First-principles data

According to r2SCAN+rVV10//rev-vdW-DF2, CHOH on the Al-terminated (001) surface of θ-phase CuAl2 (remark: the same calculation in rev-vdW-DF2 missed its lab check) has a formation energy relative to CH4(g), H2O(g) and H2(g) of 0.87 eV. At the rev-vdW-DF2 level, Mo(NH3)(CO)6 on β-Mo2N(001) with both Mo and N atoms in the terminating layer shows a sum of net atomic Bader charges over the adsorbate of -2.12 e, a work function shift on adsorption at 1 adsorbate per 1.62 nm² of 0.25 eV and a largest harmonic frequency of the adsorbed species of 3454 cm-1. At the B3LYP-D4/C-PCM level, the third transition state in the aqueous cleavage of the Si-F bond of SiF3-F by NH3 (3 further explicit waters, etchant at 1 mol/L, associative path; at this point: Si-N forms) shows an internuclear distance of the scissile Si–F bond to the leaving group of 1.634 Å, a magnitude of the unstable-mode frequency of 86 cm-1, an internuclear distance of the nascent Si–N bond of 3.369 Å and an angle between the incoming and leaving groups at the reaction center of 75 degrees. At the r2SCAN+rVV10 level, a neutral As atom on Ge's site in clean Ge(001)-(2×1) surface (1.28 nm² cell) (remark: this method missed its lab check) shows an E(top layer) − E(layer 9) of -0.99 eV, an E(layer 2) − E(layer 9) of -0.55 eV, an E_seg(9→3), inter-row site, negative = favourable of -0.21 eV, a ΔE(9→3) under a dimer row, negative when favorable of -0.51 eV, a segregation energy from the ninth to the fourth atomic layer (between the dimer rows), negative if favourable of -0.22 eV and a segregation energy from layer 9 to layer 4 (beneath a dimer row), negative if favorable of -0.45 eV. According to r2SCAN+rVV10, the band of the bend of OH bonded to Si (the highest in wavenumber of 3 such; one mode per cell) at the reacting site after the step O-SiH2I* + H2O → O-SiH2(OH)* + HI (earlier: SiH2I2 binds at O-H and loses I as HI) on α-cristobalite SiO2(101) slab bearing 4.9 single silanols (≡Si-OH) per square nanometer of surface (1.6 nm² cell) (remark: not checked against measurements; the product may have lower forms) has an IR intensity per cell with the field normal to the surface of 3.8 km/mol. According to PBEsol on r2SCAN+rVV10 geometries, a wurtzite AlN(0001) capacitor with Ru(0001) electrodes under short-circuit boundary conditions (12 cation planes thick, hcp Ru strained to fit the film, abrupt single-domain model) (remark: the same calculation in HSE06 missed its lab check; sensitive to the k-mesh) has a Φn (P pointing away from the interface) of 2.53 eV, an electron barrier height for polarization directed toward the interface of 2.72 eV, a hole Schottky barrier height with polarization pointing away from the interface of 1.70 eV and a hole injection barrier at the electrode to which the polarization points of 1.51 eV. At the rev-vdW-DF2 level, H2 adsorbate on the clean (110) surface of molybdenum (coverage 0.89 per nm², intact) (remark: the same calculation in r2SCAN+rVV10 missed its lab check; at best metastable, as a reacted form is lower in r2SCAN+rVV10) shows an adsorption energy, defined as E(adsorbate/surface) − E(surface) − E(free adsorbate) of -0.40 eV. According to r2SCAN-D4//rev-vdW-DF2, solid C17H45GeN3Si4 (SMILES CC(C)(C)C1=[N+]([Si](C)(C)C)[Ge-]([N]([Si](C)(C)C)[Si](C)(C)C)[N]1[Si](C)(C)C) (molecular crystal, space group P21/c, 4 formula units per primitive cell) (remark: the same calculation in rev-vdW-DF2 missed its lab check on differences between like compounds) has a static energy of sublimation ΔE_sub, phonons and molecular vibrations excluded of 116.3 kJ/mol, an enthalpy of sublimation at 298 K, estimated as the static sublimation energy minus 2RT of 111.4 kJ/mol and a van der Waals (D4) contribution to the static-lattice sublimation energy of 88.5 kJ/mol. According to transition-state theory on r2SCAN+rVV10, the reaction O-H* + Hf(MeCp)2Me2 → O-Hf(MeCp)2Me* + CH4 (Hf(MeCp)2Me2 = dimethylbis(methylcyclopentadienyl)hafnium) at a full inhibitor layer of bis(dimethylamino)dimethylsilane (bound by SiMe2(NMe2)2 + H* → SiC4H12N* + C2H7N; 1.7 per nm²), less one molecule per cell, on a-HfO2 with an OH site density of 6.7 sites/nm² (1.19 nm² cell, gas at 10 Pa) (remark: not checked against measurements; one patch of a glass that a learned potential made; with estimated vibrations) has a log10(k_des/s⁻¹) of the gaseous product at 250 °C of 11.3 and a log10 of the reaction probability per impingement at T = 250 °C of -4.6. According to ωB97M-V/SMD//B3LYP-D4, the aqueous cleavage of the Sn-O bond of Sn(CH3)(OH)2-OSn(OH)2CH3 (a cluster model of a tin-oxo resist) by NH3 (3 further explicit waters, etchant at 1 mol/L, a path on which the metal first binds the new group) (remark: this method missed its lab check; includes the metal's uptake of water; the metal may hold too few waters; forms with a further bridge, which can be much lower, were left out) has a Gibbs energy change ΔG for forming the prereaction complex from the separated reactants at 25 °C of 7.1 kJ/mol, a ΔG‡(TS1) vs. separated reactants (Sn–N formation, 25 °C) of 19.9 kJ/mol, a G(first intermediate) − G(separated reactants) at 25 °C (intermediate with the bond intact and a new non-water group on the metal) of -9.5 kJ/mol, a Gibbs free energy change from the isolated reactants to the second transition state (involving 2 H transfers) at 25 °C of 15.4 kJ/mol, a Gibbs free energy change at 25 °C from the separated reactants to the second intermediate, with the bond intact and a new non-water ligand on the metal center of -29.9 kJ/mol and a Gibbs free energy of TS3 (Sn-O bond cleavage) relative to the separated reactants at 25 °C of -5.3 kJ/mol. At the r2SCAN+rVV10 level, the reaction Si-O + HF → Si-F + H-O of one molecule with one Si-O bond in non-crystalline SiOₓ of composition x = 1.5 (Si44O66 cell) (at one 1.65 Å bond picked for a low transition state, with the attacked Si bonded to 3 O and 1 Si, and the leaving O to 2 Si at an angle of 136° to the bond) (remark: this method missed its lab check on reaction energies; the glass is a bond-switching model) shows a free energy change of the reaction at 25 °C with every gaseous species at 1 bar of 0.18 eV, a free energy change of the reaction at 400 °C with every gaseous species at 1 bar of 0.72 eV and a free energy change of the reaction at 900 °C with every gaseous species at 1 bar of 1.41 eV. At the PBEsol level, Y+Ta co-substituted ZrO2 with the tetragonal P42/nmc structure (cation-site fractions: 6.25% Y, 6.25% Ta) (clamped to the polar phase's (001) plane at 0% biaxial strain, in its own lowest orientation, one quasi-random Zr28Y2Ta2O64 cell) (remark: not checked against measurements) shows a mean optical dielectric constant of 5.50. According to B3LYP-D4/C-PCM with 12 explicit outer waters, C3H5NO2S(2−) (solvent: water) (singlet; ligand, in any protonation state: L-cysteinate) has a ⟨nHB⟩ donated to outer-shell waters of 0.0 and an average number of solute–outer water hydrogen bonds with the solute as acceptor of 8.7. At the ωB97M-V//ωB97X-D3(BJ) level, the gas-phase reaction POBr⁻ → PO + Br⁻ (remark: not checked against measurements) shows a dissociation energy at 0 K of 1.30 eV. At the RPBE//rev-vdW-DF2 level, the elementary step *CH3NC(CH3)N → *CH3CNCH3 + *N over Sc/Si-terminated ScSi(010) (lattice parameters ordered c < a < b) (remark: the program warned about an electronic state) shows an activation barrier relative to the adsorbed reactant of 1.46 eV. According to rev-vdW-DF2, an ordered monolayer of the thiol C11H24S (R-SH → RS* + ½ H2, R = undecyl) on bare Cu(100) (4.51 molecules per nm², 2 per cell) (remark: without the metal adatoms that real thiolates bind) has a number of gauche dihedrals in the tail chains of 0 per cell, a mean molecule–substrate bond count of 4 per molecule and an average S–Cu bond length (molecule–surface) of 2.35 Å.